DFT results

compound, system, functional, remark, result
low-density amorphous InGaZnO4 (5.24 g/cm³), "Zn atom (neighbours O at 1.88, 1.90 and 1.91 Å; nearest metal Zn at 2.79 Å; 2.65 Å from the defect) at an O vacancy (charge +2; the missing O was bonded to 1 In, 1 Ga and 1 Zn; nearest metals In at 2.2 Å, Zn at 2.7 Å, Ga at 2.8 Å, Zn at 3.0 Å and Zn at 3.2 Å)", LAK on r2SCAN geometries, such values missed their lab check; a learned potential made the glass, nuclear quadrupole coupling constant C_Q of ⁶⁷Zn 49.8 MHz; EFG asymmetry parameter η 0.19
a-InGaZnO (In:Ga:Zn = 2:1:3), "Zn atom (bonded to 4 O; 3.58 Å from the defect) at interstitial H (charge +1; as a hydroxyl; nearest metals Ga at 2.4 Å, In at 2.6 Å, In at 2.7 Å, In at 2.8 Å and In at 3.1 Å)", DFT-r2SCAN, such values missed their lab check; a learned potential made the glass, nuclear quadrupole coupling constant C_Q of ⁶⁷Zn -31.7 MHz; EFG asymmetry parameter η 0.75
a-InGaZnO (In:Ga:Zn = 1:3:2), "Zn atom (bonded to 4 O at 1.92 to 2.08 Å), defect-free, quenched sample 2", r2SCAN with semicore states, such values missed their lab check; a learned potential made the glass, nuclear quadrupole coupling constant C_Q of ⁶⁷Zn 23.6 MHz
a-InGaZnO (In:Ga:Zn = 1:1:2), "Zn atom (bonded to 4 O; 2.29 Å from the defect) at interstitial H (charge +1; as a hydroxyl; nearest metals Zn at 2.3 Å, Ga at 2.4 Å, Ga at 2.7 Å, Zn at 2.9 Å and Zn at 3.1 Å)", DFT-r2SCAN, such values missed their lab check; a learned potential made the glass; includes a lasting rearrangement of the glass, nuclear quadrupole coupling constant C_Q of ⁶⁷Zn -17.5 MHz; EFG asymmetry parameter η 0.89
amorphous gallium zinc oxide with an atomic Ga:Zn ratio of 2:1, "Zn atom (neighbours O at 1.96, 2.00, 2.06, 2.11 and 2.17 Å; nearest metal Ga at 2.75 Å; 3.37 Å from the defect) at an O vacancy (charge +2; the missing O was bonded to 3 Ga; nearest metals Ga at 2.4 Å, Ga at 2.5 Å, Ga at 2.6 Å, Ga at 2.8 Å and Zn at 3.0 Å)", DFT-r2SCAN, such values missed their lab check; a learned potential made the glass; includes a lasting rearrangement of the glass, nuclear quadrupole coupling constant C_Q of ⁶⁷Zn 24.9 MHz; EFG asymmetry parameter η 0.45
amorphous indium zinc oxide with an atomic In:Zn ratio of 1:3, "Zn atom (bonded to 3 O; to 4 O without the defect; 2.13 Å from the defect) at an O vacancy holding one H (charge -1; as H on metal; the missing O was bonded to 1 In and 3 Zn; nearest metals In at 1.4 Å, Zn at 1.8 Å, Zn at 2.1 Å, Zn at 2.7 Å and Zn at 3.3 Å)", HSE06 on r2SCAN geometries, "such values missed their lab check; a learned potential made the glass; it may ionize in a larger cell; metals trap two of the electrons, and in HSE06 such forms are almost never as stable as charge +1", nuclear quadrupole coupling constant C_Q of ⁶⁷Zn 28.0 MHz
amorphous gallium zinc oxide with an atomic Ga:Zn ratio of 1:1, "Zn atom (bonded to 4 O at 1.92 to 2.46 Å), defect-free, quenched sample 1", HSE06 on r2SCAN geometries, such values missed their lab check; a learned potential made the glass, nuclear quadrupole coupling constant C_Q of ⁶⁷Zn 36.2 MHz
amorphous In-Zn oxide (In:Zn = 1:1), "Zn atom (bonded to 4 O; 3.73 Å from the defect) at an O vacancy (charge +2; the missing O was bonded to 2 In and 1 Zn; nearest metals In at 2.0 Å, In at 2.1 Å, Zn at 2.8 Å, Zn at 3.3 Å and Zn at 3.5 Å)", DFT-r2SCAN, such values missed their lab check; a learned potential made the glass, nuclear quadrupole coupling constant C_Q of ⁶⁷Zn -17.5 MHz; EFG asymmetry parameter η 0.47
a-InGaZnO (In:Ga:Zn = 1:1:4), "Zn atom (bonded to 4 O; 3.58 Å from the defect) at an O vacancy holding one H (charge -1; as H on metal; the missing O was bonded to 1 Ga and 2 Zn; nearest metals Ga at 1.9 Å, Zn at 2.0 Å, Zn at 2.5 Å, Zn at 3.5 Å and Zn at 3.6 Å)", HSE06 on r2SCAN geometries, "such values missed their lab check; a learned potential made the glass; metals trap two of the electrons, and in HSE06 such forms are almost never as stable as charge +1; includes a lasting rearrangement of the glass; the sign means little, as η is near 1", nuclear quadrupole coupling constant C_Q of ⁶⁷Zn -13.5 MHz
amorphous In-Ga-Zn oxide (In:Ga:Zn = 3:1:2), "Zn atom (bonded to 3 O and 1 H; to 4 O without the defect; 1.79 Å from the defect) at an O vacancy holding one H (charge -1; as H on metal; the missing O was bonded to 1 In, 1 Ga and 2 Zn; nearest metals Zn at 1.9 Å, Ga at 1.9 Å, Zn at 2.4 Å, In at 3.2 Å and Ga at 3.4 Å)", HSE06 on r2SCAN geometries, "such values missed their lab check; a learned potential made the glass; it may ionize in a larger cell; metals trap two of the electrons, and in HSE06 such forms are almost never as stable as charge +1", nuclear quadrupole coupling constant C_Q of ⁶⁷Zn -18.3 MHz
amorphous gallium zinc oxide with an atomic Ga:Zn ratio of 1:5, "Zn atom (bonded to 4 O; 3.72 Å from the defect) at an O vacancy holding two H (charge +2; as one H on metal and a hydroxyl; the missing O was bonded to 4 Zn; nearest metals Zn at 2.1 Å, Zn at 2.2 Å, Zn at 2.3 Å, Zn at 2.8 Å and Zn at 3.7 Å)", DFT-r2SCAN, such values missed their lab check; a learned potential made the glass, nuclear quadrupole coupling constant C_Q of ⁶⁷Zn 20.8 MHz; EFG asymmetry parameter η 0.73
amorphous In-Ga-Zn oxide (In:Ga:Zn = 10:1:1), "Zn atom (bonded to 4 O at 1.92 to 2.06 Å), defect-free, quenched sample 4", r2SCAN with semicore states, such values missed their lab check; a learned potential made the glass, nuclear quadrupole coupling constant C_Q of ⁶⁷Zn 17.5 MHz
a-InGaZnO (In:Ga:Zn = 1:3:6), "Zn atom (bonded to 3 O; to 4 O without the defect; 1.76 Å from the defect) at an O vacancy (charge 0; the missing O was bonded to 1 In, 2 Ga and 1 Zn; nearest metals Ga at 1.7 Å, Ga at 1.7 Å, Zn at 1.8 Å, In at 2.7 Å and Ga at 3.2 Å)", LAK on r2SCAN geometries, such values missed their lab check; a learned potential made the glass, nuclear quadrupole coupling constant C_Q of ⁶⁷Zn 22.9 MHz
a-InGaZnO (In:Ga:Zn = 2:1:2), "Zn atom (bonded to 5 O; to 4 O without the defect; 3.36 Å from the defect) at an O vacancy (charge 0; the missing O was bonded to 1 In, 1 Ga and 1 Zn; nearest metals Ga at 1.5 Å, Zn at 1.6 Å, In at 2.2 Å, Zn at 3.3 Å and Zn at 3.4 Å)", DFT-r2SCAN, such values missed their lab check; a learned potential made the glass, nuclear quadrupole coupling constant C_Q of ⁶⁷Zn 21.0 MHz; EFG asymmetry parameter η 0.88
amorphous In-Ga-Zn oxide (In:Ga:Zn = 5:1:6), "Zn atom (bonded to 5 O at 1.96 to 2.17 Å), defect-free, quenched sample 3", LAK on r2SCAN geometries, "such values missed their lab check; a learned potential made the glass; the sign means little, as η is near 1", nuclear quadrupole coupling constant C_Q of ⁶⁷Zn -25.8 MHz
amorphous indium zinc oxide with an atomic In:Zn ratio of 1:2, "Zn atom (bonded to 4 O; 2.41 Å from the defect) at an O vacancy (charge +2; the missing O was bonded to 1 In and 3 Zn; nearest metals In at 2.3 Å, Zn at 2.4 Å, Zn at 2.5 Å, Zn at 2.7 Å and Zn at 3.3 Å)", LAK on r2SCAN geometries, such values missed their lab check; a learned potential made the glass, nuclear quadrupole coupling constant C_Q of ⁶⁷Zn 16.5 MHz
a-InGaZnO (In:Ga:Zn = 2:1:1), "Zn atom (bonded to 4 O; 2.55 Å from the defect) at interstitial H (charge +1; as a hydroxyl; nearest metals Zn at 2.5 Å, In at 2.7 Å, In at 2.8 Å, In at 3.2 Å and In at 3.2 Å)", LAK on r2SCAN geometries, such values missed their lab check; a learned potential made the glass, nuclear quadrupole coupling constant C_Q of ⁶⁷Zn 20.8 MHz
amorphous gallium zinc oxide with an atomic Ga:Zn ratio of 1:2, "Zn atom (bonded to 4 O; 3.27 Å from the defect) at an O vacancy holding one H (charge +1; as H on metal; the missing O was bonded to 4 Zn; nearest metals Zn at 1.8 Å, Zn at 2.0 Å, Zn at 2.5 Å, Zn at 3.0 Å and Ga at 3.0 Å)", DFT-r2SCAN, such values missed their lab check; a learned potential made the glass, nuclear quadrupole coupling constant C_Q of ⁶⁷Zn 28.0 MHz; EFG asymmetry parameter η 0.51
a-InGaZnO (In:Ga:Zn = 5:1:3), "Zn atom (bonded to 4 O; 3.75 Å from the defect) at interstitial H (charge -1; as H on metal; nearest metals Zn at 1.7 Å, Ga at 1.7 Å, Zn at 2.8 Å, Zn at 2.9 Å and Ga at 3.1 Å)", DFT-r2SCAN, such values missed their lab check; a learned potential made the glass; usually not the lowest form at this charge; includes a lasting rearrangement of the glass, nuclear quadrupole coupling constant C_Q of ⁶⁷Zn 24.4 MHz; EFG asymmetry parameter η 0.23
a-InGaZnO (In:Ga:Zn = 3:2:1), "Zn atom (bonded to 5 O; 2.40 Å from the defect) at interstitial H (charge +1; as a hydroxyl; nearest metals Zn at 2.4 Å, Ga at 2.5 Å, In at 2.6 Å, In at 2.9 Å and Ga at 3.0 Å)", DFT-r2SCAN, such values missed their lab check; a learned potential made the glass, nuclear quadrupole coupling constant C_Q of ⁶⁷Zn -24.7 MHz; EFG asymmetry parameter η 0.38
a-InGaZnO (In:Ga:Zn = 2:3:1), "Zn atom (bonded to 6 O at 2.00 to 2.46 Å), defect-free, quenched sample 1", r2SCAN with semicore states, such values missed their lab check; a learned potential made the glass, nuclear quadrupole coupling constant C_Q of ⁶⁷Zn 22.2 MHz
amorphous In-Ga-Zn oxide (In:Ga:Zn = 2:2:1), "Zn atom (bonded to 5 O; 3.37 Å from the defect) at interstitial H (charge -1; as H on metal; nearest metals In at 1.9 Å, In at 2.0 Å, Ga at 2.8 Å, Ga at 3.0 Å and In at 3.3 Å)", DFT-r2SCAN, such values missed their lab check; a learned potential made the glass; usually not the lowest form at this charge, nuclear quadrupole coupling constant C_Q of ⁶⁷Zn 18.5 MHz; EFG asymmetry parameter η 0.81
a-InGaZnO (In:Ga:Zn = 4:2:3), "Zn atom (bonded to 4 O; to 5 O without the defect; 3.47 Å from the defect) at an O vacancy holding two H (charge 0; as two H on metals; the missing O was bonded to 4 In; nearest metals In at 2.1 Å, In at 2.2 Å, In at 2.6 Å, In at 2.6 Å and In at 3.3 Å)", HSE06 on r2SCAN geometries, "such values missed their lab check; a learned potential made the glass; the sign means little, as η is near 1", nuclear quadrupole coupling constant C_Q of ⁶⁷Zn 17.0 MHz
amorphous indium zinc oxide with an atomic In:Zn ratio of 1:5, "Zn atom (bonded to 5 O; 3.91 Å from the defect) at an O vacancy (charge 0; the missing O was bonded to 4 Zn; nearest metals Zn at 1.5 Å, Zn at 1.8 Å, Zn at 2.0 Å, Zn at 2.4 Å and Zn at 3.2 Å)", HSE06 on r2SCAN geometries, such values missed their lab check; a learned potential made the glass, nuclear quadrupole coupling constant C_Q of ⁶⁷Zn 15.0 MHz